Simulation summary

Calculations on a Si dangling bond (backed by two Si and one O) with added H near the interface of HfO2 on Si(001) (0.6 Å into the Si from interface 2, the lower (001) face of Si against HfO2) with HISS (remark: one site in one model; shallow levels aren't counted; a lower structure may be missing) yield a stable charge across the gap of Si of 0.00 e.

With TASK, we obtain for an O vacancy near the interface of HfO2/SiO2 on Si(001) (in amorphous SiO2, 0.1 Å from interface 1 with the upper Si(001) face, site coordinated by 2 Si) (remark: one site in one model; shallow levels aren't counted) a stable charge across the gap of Si of 0.00 e.

With DFT-r2SCAN, we obtain for a Si dangling bond (backed by three Si, a model of the Pb1 centre) near the interface of SiO2 on Si(001) under 1.5% biaxial tension (d_int = 1.1 Å (in Si, from interface #1)) (remark: one site in one model; shallow levels aren't counted) a stable charge across the gap of Si of 0.00 e.

Calculations on a Si dangling bond (backed by two N and one O) with added NH2 near the interface of Si4O5N2 on Si(001) (z = 1.9 Å into amorphous Si4O5N2, with z = 0 at interface 1) with DFT-HSE06 (remark: one site in one model; shallow levels aren't counted; a lower structure may be missing) yield a stable charge across the gap of Si of 0.00 e.

With DFT-HSE06, we obtain for N vacancy close to the Si(111)/Si3N4 interface (z = 3.6 Å into a-Si3N4 (z = 0 at interface 2), bonding neighbors: 3 Si) (remark: one site in one model; shallow levels aren't counted; includes a wider rearrangement of the stack; its rebonding leaves an atom further out short of a bond) a stable charge across the gap of Si of 1 e.

Calculations on dangling bond on a silicon atom with two Si and one O nearest neighbors, in the vicinity of the interface of the Si(001)/SiO2/Al2O3 stack (0.6 Å into the silicon from its upper (001) interface with SiO2 (interface 1)) with DFT-r2SCAN (remark: one site in one model; shallow levels aren't counted) yield a stable charge across the gap of Si of 0.00 e.

Calculations on a Si DB (back bonds: 2 Si, 1 O) + H near the Al2O3/Si(001) interface (distance from interface 2 0.6 Å, within Si, underside (001) face adjoining Al2O3) with DFT-r2SCAN (remark: one site in one model; shallow levels aren't counted; a lower structure may be missing) yield a stable charge across the gap of Si of 0.00 e.

With TASK, we obtain for an O vacancy near the interface of Hf0.5Zr0.5O2/SiO2 on Si(001) (0.4 Å into the amorphous SiO2 from interface 3, the second interface of SiO2 with Hf0.5Zr0.5O2, at a site bonded to 1 Hf + 1 Si + 1 Zr) (remark: one site in one model; shallow levels aren't counted) a stable charge across the gap of Si of 0.00 e.